Simulation summary

According to rev-vdW-DF2, solid Os(C14H15)(C5Me5) (C14H15 has SMILES Cc1c2c(c(C)[c-]3cccc13)CCC2) (molecular crystal, space group P-1, Z = 2 in the primitive cell, hypothetical structure based on the Ru analogue) (remark: this method missed its lab check on differences between like compounds; probably too high, as the crystal has no thermal expansion or disorder) has a Δ_subS at 298 K and 1 bar of 241 J/(mol K).

At the rev-vdW-DF2 level, solid Ca(dme)(C5H5)2 (molecular crystal, space group Fdd2, 2 formula units per primitive cell) (remark: this method missed its lab check on differences between like compounds; probably too high, as the crystal has no thermal expansion or disorder) shows a Δ_subS at 298 K and 1 bar of 225 J/(mol K).